When CaGePd in P-62m, hexagonal is calculated with r2SCAN, the lightness (L*) is 80, the CIE 1976 a* coordinate is -2, the yellowness (b*) is 10 and the CIELAB chroma C* is 10.
We ran r2SCAN on AlNi2Tm2 in Immm, orthorhombic and found that its single-crystal elastic constant C44 is 25.0 GPa, its single-crystal elastic constant C55 is 39.6 GPa and its single-crystal elastic constant C66 is 63.3 GPa.
We ran r2SCAN on NdPtSi in I4_1md, tetragonal and found that its mean Bader atomic volume of neodymium is 19.3 Å^3, its mean Bader atomic volume of platinum is 27.2 Å^3 and its mean Bader atomic volume of silicon is 17.4 Å^3.
We ran r2SCAN on Fr2LiMnH6 in P-3m1 and found that its principal component of the electric field gradient at the manganese site is -13.0 ×10²¹ V/m², its η_Q(Mn) is 0.00, its Mn NQCC (absolute value) is 104 MHz, its frequency of the uppermost Mn NQR line is 31.2 MHz, its principal component of the electric field gradient at the hydrogen site is 0.73 ×10²¹ V/m² and its η_Q(H) is 0.05.